Compound, Space group, Case, expt., Method, Remark, Result
ordered Sc0.25Al0.75N, "Pm-3m, cubic", -, -, DFT (r2SCAN), -, energy of mixing from ScN and AlN in the Fm-3m structure 192.8 meV/atom
γ-CuTi-type ZrAg(100), -, film 8.6 angstroms in thickness, -, DFT-LDA, doubtful: it includes the strain energy of another functional's geometry, surface energy 1.97 J/m²
In3GaSe3S, -, "Pb substitutional on In (next to 1 In and 3 Se) in a sheet, with 16.7% lead", -, DFT-LDA, doubtful, work function 4.71 eV
anti-NiAs-type NbN, -, "vanadium substitutional on Nb, on 1 of 18 sublattice sites", -, DFT (PBE), -, density of states within about 0.4 eV of the Fermi level 0.225 states/eV per atom
Bi2O2S(100), "I4/mmm, tetragonal", film 3.8 angstroms in thickness, -, DFT (PBEsol), -, ionization energy 5.02 eV
AgAuS(100), "Cmcm, orthorhombic", film 4.5 angstroms in thickness, -, DFT (PBEsol), -, mean distance to the nearest neighbour 2.325 Å; distance between the film's outermost nuclei 3.726 Å; shortest distance between two atoms 2.310 Å
ZrTe2O8, "P-3m1, trigonal", -, -, PBE+D3(BJ), -, mean electronic relative permittivity 3.664; long-wavelength refractive index (mean over directions) 1.914; birefringence (extraordinary less ordinary index) -0.100
zinc-blende ZnO, -, "neutral O vacancy, 32-atom simulation cell", "undoped ZnO (zinc blende, F-43m): band gap 3.27 eV", DFT (r2SCAN), -, computed widest gap near the Fermi level 2.193 eV; computed gap between filled and empty levels 2.193 eV
Na2LiAgCl4, "R-3m, rhombohedral", -, -, DFT (PBE), -, volume 21.6 Å³ per atom
ordered Ga0.25Al0.75As, "Amm2, orthorhombic", "neutral Al-on-As antisite (next to 4 Al), 32-atom supercell, referenced to the pure elements", -, SevenNet-l3i5 (machine-learned potential), -, formation energy 2.91 eV
Pb3SnI8, "P2/m, monoclinic", "two-dimensional (2D) nanosheet, 2-layer-thick film", -, PBE+D3(BJ), -, mean distance to the nearest neighbour 3.221 Å; height between the outermost atoms 10.90 Å; mean spacing of the layers 7.069 Å
MnFeB2, Pmc21, "(010) surface, 4.0 Å film", -, DFT (PBEsol), -, density of states within about 0.2 eV of the Fermi level 0.768 states/eV per atom; spin polarisation near the Fermi level 14.89 %; largest spin moment on one atom 2.081 μB